Computed values

formula & symmetry & case & method & volume [Å³/atom] \\
\hline
K$_2$SrSnS$_4$ & I$\bar{4}$2m & biaxially strained by -4.5% in the (001) plane & r2SCAN+D3(BJ) & 24.3 \\